First-principles data

substrate-free brookite-type TiO₂ film ((010) orientation, 8 cation layers), 9.2 x 5.4 x 5.1 Å reference cell for hkl, uncovered surfaces by r2SCAN+rVV10 (remark: not checked against measurements; the k-mesh can miss a band edge) → IP (average of both sides) 7.53 eV, depth of the conduction band minimum below the vacuum level, averaged over both faces 4.58 eV, computed VBM–CBM gap (counting any surface states) 2.95 eV
a free-standing (100) film of 6 cation layers cut from antipolar orthorhombic (Pbca) Hf0.5Zr0.5O2, indexed on a 10.0 × 5.2 × 5.1 Å cell, Hf and Zr in alternate planes, in-plane lattice relaxed, with areas as cut, bare by HSE06 on r2SCAN+rVV10 geometries (remark: this method missed its lab check; the k-mesh can miss a band edge) → bulk-referenced ionization potential (average of the two surfaces) 8.71 eV
vacuum-separated ZrO₂ (112) slab containing 5 cation planes and constructed from the tetragonal structure (space group P42/nmc), Miller indices referred to a 3.6 × 3.6 × 5.2 Å cell, clean surface, symmetry-constrained by HSE06 on r2SCAN+rVV10 geometries (remark: this method missed its lab check; keeps its phase only while its symmetry is held; the k-mesh can miss a band edge) → bulk-referenced ionization potential (average of the two surfaces) 7.20 eV
a free-standing (010) film of 8 cation layers cut from polar orthorhombic (Pca21) HfO2, polar axis c, in-plane lattice relaxed, with areas as cut, bare by HSE06 on r2SCAN+rVV10 geometries (remark: this method missed its lab check; the k-mesh can miss a band edge) → bulk-referenced ionization potential (average of the two surfaces) 8.63 eV